{"formula": "α-quartz SiO2", "case": "Mg-on-Si substitution next to a N-on-O substitution, charge +2, spin 1/2, about C1 symmetry, nucleus: O with 1 N at 1.31 Å and 1 Si at 1.69 Å, 1.31 Å from the atom with the most spin", "xc": "r2SCAN on HSE06 geometries", "remark": "in a test radical the isotropic part was over 25% off the all-electron value", "Fermi contact hyperfine coupling a_iso of ¹⁷O [MHz]": -59.9, "uniaxial hyperfine constant b of the oxygen-17 nucleus (A∥ = a + 2b) [MHz]": -23.7}
{"formula": "monoclinic HfO2", "sg": "P21/c, monoclinic", "case": "Cr-on-Hf substitution, charge 0, spin 1, about C1 symmetry, nucleus: O with 3 Hf at 2.06 to 2.12 Å, 2.76 Å from the atom with the most spin", "xc": "DD-PBE0 on HSE06 geometries", "Fermi contact hyperfine coupling a_iso of ¹⁷O [MHz]": -2.86, "uniaxial hyperfine constant b of the oxygen-17 nucleus (A∥ = a + 2b) [MHz]": -1.24, "¹⁷O quadrupole coupling constant [MHz]": 2.08, "Voronoi spin population of the atom [electrons]": 0.010}